Calculations on a free-standing (0001) film of 6 cation layers cut from α (corundum, R-3c) Ga2O3 (indexed on a 5.0 × 5.0 × 13.4 Å cell, with 1 H2O taken up on each face per 22 Å² cell) with PBEsol on r2SCAN+rVV10 geometries (remark: not checked against measurements) yield an energy relative to the bulk β (C2/m) phase and free H2O at 0 K of 94.8 meV per cation and an energy of the crystal that it was cut from relative to the bulk β (C2/m) phase of 24.7 meV per cation.